Simulation summary

r²SCANh run on Al2 Mg1 O6 Sn1 in P-3m1, no. 164, at 6 GPa finished: onset of strong absorption (10 per μm) = 6.368 eV, reflectance at 589 nm = 8.025 %, refractive index at 589 nm = 1.788, extinction coefficient at 589 nm = 0.050, refractive index at 193 nm = 1.955, extinction coefficient at 193 nm = 0.160
DFT (PBEsol) run on Hg3 Pb2 Rb2 S8 in P-1, no. 2 finished: bulk modulus = 19 GPa
DFT (PBEsol) run on Cu6 Fe2 Ni1 Sc3 in R-3m, no. 166 finished: volume = 13.7 Å³ per atom
DFT (PBEsol) run on Cs2PoI6 in Fm-3m, +4.5% biaxial strain in the (110) plane, other dimensions held finished: mean electronic relative permittivity = 4.737, long-wavelength refractive index (mean over directions) = 2.176
DFT (PBEsol) run on CeRu2As2 in I4/mmm (remark: doubtful) finished: density of states within about 0.2 eV of the Fermi level = 1.755 states/eV per atom
optB86b-vdW run on Ge1 Li1 Lu1 Pt1 in F-43m, no. 216 finished: shear modulus (Hill average) = 42.92 GPa, Young's modulus (Hill average) = 113.5 GPa, elastic constant C11 = 138.5 GPa, elastic constant C12 = 89.87 GPa, elastic constant C44 = 62.77 GPa, Poisson's ratio (Hill average) = 0.322
r²SCAN+rVV10 run on FeGaAl in I4mm, at 2 GPa finished: volume = 12.3 Å³ per atom
DFT-LDA run on Ca2Si3O8 in C2/m finished: theoretical band gap = 4.31 eV